Simulation summary

Task: estimate the LC-ωPBE-D3(BJ)/SMD//B3LYP-D4 with no outer waters and a literature proton hydration energy result for the formation of [Ba(C6H5O7)(H2O)5]⁻ from [Ba(C6H6O7)(H2O)8] in aqueous solution with release of 3 H2O and one H⁺ (ligand, in any protonation state: citrate) (remark: the same calculation in ωB97M-V/SMD missed its lab check; the method's mean absolute error on like measurements is 4.1 log units).
Answer: acidity constant pK_a at 25 °C 1.2

Task: estimate the ωB97M-V/C-PCM//B3LYP-D4 with no outer waters and a literature proton hydration energy result for the aqueous-phase deprotonation reaction [Au(C5H7O2)(H2O)3]²⁺ → [Au(C5H7O2)(OH)(H2O)2]⁺ + H⁺ (ligand, in any protonation state: acetylacetonate) (remark: the same calculation in ωB97M-V/SMD missed its lab check; a structure keeps a stray imaginary mode).
Answer: acidity constant pK_a at 25 °C -16.5

Task: estimate the ωB97M-V/SMD//B3LYP-D4 with no outer waters and a literature proton hydration energy result for the ionization of the monoanion [Te(C4H3O6)(OH)4]⁻ to the dianion [Te(C4H2O6)(OH)4]²⁻ and H⁺ in aqueous media (ligand, in any protonation state: L-tartrate) (remark: this method missed its lab check; the method's mean absolute error on like measurements is 4.1 log units).
Answer: acidity constant pK_a at 25 °C 1.3 and ΔG°_rxn(25 °C) 7.5 kJ/mol

Task: estimate the ωB97M-V/C-PCM//B3LYP-D4 with no outer waters and a literature proton hydration energy result for the aqueous-phase deprotonation reaction [Co(C2H7O7P2)(H2O)4]²⁺ → [Co(C2H6O7P2)(H2O)4]⁺ + H⁺ (ligand, in any protonation state: 1-hydroxyethane-1,1-diphosphonate) (remark: the same calculation in ωB97M-V/SMD missed its lab check).
Answer: acidity constant pK_a at 25 °C -12.3

Q: What does r2SCAN-D4/SMD//B3LYP-D4 with 12 explicit outer waters give for the ionization equilibrium [Sr(NO3)(H2O)8]⁺ ⇌ H⁺ + [Sr(NO3)(OH)(H2O)6] + H2O in aqueous media (ligand, in any protonation state: nitrate) (remark: the same calculation in ωB97M-V/SMD missed its lab check; the method's mean absolute error on like measurements is 2.6 log units)?
A: The acidity constant pK_a at 25 °C is 11.0.

Q: What does PBE0-D3(BJ)/SMD//B3LYP-D4 with 12 explicit outer waters give for the protolytic equilibrium [Mg(C4H4O6)(H2O)5] ⇌ H⁺ + [Mg(C4H3O6)(H2O)4]⁻ + H2O in aqueous medium (ligand, in any protonation state: L-tartrate) (remark: the same calculation in ωB97M-V/SMD missed its lab check; the method's mean absolute error on like measurements is 2.2 log units)?
A: The acidity constant pK_a at 25 °C is 8.2.

Task: estimate the ωB97M-V/SMD//B3LYP-D4 with 12 explicit outer waters result for the reaction [Ce(C2O4)(H2O)7]⁺ ⇌ [Ce(C2O4)(OH)(H2O)4] + 2 H2O + H⁺ in aqueous solution (ligand, in any protonation state: oxalate) (remark: this method missed its lab check; the method's mean absolute error on like measurements is 1.6 log units).
Answer: acidity constant pK_a at 25 °C 9.9 and ΔG°_rxn(25 °C) 56.8 kJ/mol

Q: What does ωB97M-V/SMD//B3LYP-D4 with no outer waters and a literature proton hydration energy give for the aqueous equilibrium [VOF(H2O)4]⁺ ⇌ [VOF(OH)(H2O)3] + H⁺ (remark: this method missed its lab check; the method's mean absolute error on like measurements is 4.1 log units)?
A: The acidity constant pK_a at 25 °C is 3.2 and the ΔG°_rxn(25 °C) is 18.2 kJ/mol.